Si5C (space group P-4m2), S substituting for C, 1 in 8 | HISS | D(E) averaged from about 0.4 eV below to about 0.4 eV above EF 0.100 states/eV per atom
RuAg2SOF4 (space group Cm) | rev-vdW-DF2 | ρ_calc 5.521 g/cm^3 | mean nearest-neighbor separation 2.028 angstrom | b-axis lattice constant 5.431 angstrom | unit-cell edge length c 6.003 angstrom | ∠(a, c) of the conventional cell 125.0 degrees | average nearest-neighbor distance for oxygen atoms 1.785 angstrom